Simulation summary

glassy SiBOxNy (Si:B = 62:38, O:N = 80:20) by r²SCAN+rVV10 (remark: a learned potential made the glass) -> material density 2.210 g/cm3, Young modulus 69.2 GPa, average cation coordination 3.57, bond length averaged over all bonds 1.571 angstrom, E_form -2.36 eV atom⁻¹
glassy Ti0.71Pb0.29O1.71 by r²SCAN+rVV10 (remark: a learned potential made the glass) -> material density 5.601 g/cm3, Young modulus 79.4 GPa, average cation coordination 5.69, bond length averaged over all bonds 2.129 angstrom, E_form -2.88 eV atom⁻¹
amorphous Ge31Si19S31Te19 by r²SCAN+rVV10 (remark: a learned potential made the glass) -> material density 3.688 g/cm3, Young modulus 26.9 GPa, average atomic coordination 2.98, bond length averaged over all bonds 2.399 angstrom, E_form -0.195 eV atom⁻¹
glassy Zr0.5La0.25Nb0.25O2 by r²SCAN+rVV10 (remark: a learned potential made the glass) -> material density 5.473 g/cm3, Young modulus 107 GPa, average cation coordination 6.51, bond length averaged over all bonds 2.201 angstrom, E_form -3.50 eV atom⁻¹
glassy Ge0.05Se0.95 by r²SCAN+rVV10 (remark: a learned potential made the glass) -> material density 4.189 g/cm3, Young modulus 11.6 GPa, average atomic coordination 2.10, E_form 0.0504 eV atom⁻¹
melt-quenched amorphous Cu0.55Zr0.31La0.14 by r²SCAN (remark: a learned potential made the glass) -> material density 7.304 g/cm3, average atomic coordination 11.7, bond length averaged over all bonds 2.949 angstrom, E_form -0.0406 eV atom⁻¹
melt-quenched amorphous Si0.55B0.35Ge0.1O1.82 by r²SCAN+rVV10 (remark: a learned potential made the glass) -> material density 2.277 g/cm3, Young modulus 44.4 GPa, average cation coordination 3.64, bond length averaged over all bonds 1.563 angstrom, E_form -2.69 eV atom⁻¹
glassy Sr0.45Al0.405Y0.08Si0.065O1.308 by a learned potential -> mass density ρm 3.801 g/cm3, number density of atoms 65.84 atoms/nm³, mean coordination of the cations 5.318
amorphous Ti85Zr15 oxide by r²SCAN+rVV10 (remark: a learned potential made the glass) -> material density 4.223 g/cm3, Young modulus 124 GPa, average cation coordination 5.88, bond length averaged over all bonds 1.983 angstrom, E_form -3.35 eV atom⁻¹
amorphous Ta78Bi22 oxide by r²SCAN+rVV10 (remark: a learned potential made the glass) -> material density 7.891 g/cm3, Young modulus 82.4 GPa, average cation coordination 5.67, bond length averaged over all bonds 2.038 angstrom, E_form -2.75 eV atom⁻¹
glassy LaZrOxNy (La:Zr = 50:50, O:N = 70:30) by r²SCAN+rVV10 (remark: a learned potential made the glass) -> material density 5.842 g/cm3, Young modulus 99.9 GPa, average cation coordination 6.06, bond length averaged over all bonds 2.330 angstrom, E_form -3.04 eV atom⁻¹
glassy Ta0.95Si0.05O2.475 by r²SCAN+rVV10 (remark: a learned potential made the glass) -> material density 7.211 g/cm3, Young modulus 89.2 GPa, average cation coordination 5.47, bond length averaged over all bonds 1.936 angstrom, E_form -3.01 eV atom⁻¹
glassy Nb0.73Bi0.27O2.23 by r²SCAN+rVV10 (remark: a learned potential made the glass) -> material density 5.387 g/cm3, Young modulus 63.6 GPa, average cation coordination 5.69, bond length averaged over all bonds 2.068 angstrom, E_form -2.55 eV atom⁻¹
glassy Ag0.05Te0.25Se0.7 by r²SCAN+rVV10 (remark: a learned potential made the glass) -> material density 5.041 g/cm3, Young modulus 17.2 GPa, average atomic coordination 2.36, bond length averaged over all bonds 2.559 angstrom, E_form 0.0912 eV atom⁻¹
amorphous Ge9S50Te41 by r²SCAN+rVV10 (remark: a learned potential made the glass) -> material density 4.102 g/cm3, Young modulus 17.5 GPa, average atomic coordination 2.29, bond length averaged over all bonds 2.435 angstrom, E_form 0.0186 eV atom⁻¹
glassy In0.11Sn0.07S0.82 by r²SCAN+rVV10 (remark: a learned potential made the glass) -> material density 3.059 g/cm3, Young modulus 20.1 GPa, average atomic coordination 2.76, bond length averaged over all bonds 2.377 angstrom, E_form -0.177 eV atom⁻¹